First-principles data

DFT (PBEsol) gives EuHg (space group R3̄m) an energy relative to the CsCl-type phase of 213.7 meV per atom, a ν (Hill average) of 0.364, a longitudinal wave velocity of the polycrystalline aggregate of 2.162 km s⁻¹, a polycrystalline transverse sound velocity of 1.000 km s⁻¹ and an elastic Debye temperature θD of 106.5 K.